First-principles data

DFT (r2SCAN) run on Y2CdGe2 (space group P4/mbm, #127) finished: net magnetic moment μ = 0.00 μB/atom
DFT (r2SCAN) run on Mg2TaN3 (space group Cmc21, #36) finished: net magnetic moment μ = 0.00 μB/atom
HSEsol run on CuTi16Sn3O40 (space group P1, #1) (remark: the magnetic order is undecided) finished: net magnetic moment μ = 0.05 μB/atom
r²SCAN+rVV10 run on CuMgInTe3 (space group I-42d, #122) finished: net magnetic moment μ = 0.00 μB/atom
r²SCANh run on TlSr20Au7O32 (space group I-42m) finished: net magnetic moment μ = 0.00 μB/atom
r²SCAN+rVV10 run on TmNiSn (space group Pnma) (remark: 4f moments left out) finished: net magnetic moment μ = 0.00 μB/atom
vdW-DF-cx run on Sr3Ir (space group Pnma, #62) finished: net magnetic moment μ = 0.00 μB/atom
r²SCANh run on AuBi2 (space group Pa-3, #205) finished: net magnetic moment μ = 0.00 μB/atom
DFT (r2SCAN) run on Ca2AlCrO5 (space group Ima2, #46) finished: net magnetic moment μ = 0.00 μB/atom
r²SCAN+rVV10 run on ReTe2Cl4 (space group I-4) finished: net magnetic moment μ = 0.00 μB/atom
DFT (r2SCAN) run on LiAg7Cr8Zr8S32 (space group Fmm2, #42) finished: net magnetic moment μ = 0.00 μB/atom
r²SCAN+rVV10 run on ordered In0.875Ga0.125As (space group F-43m, #216) finished: net magnetic moment μ = 0.00 μB/atom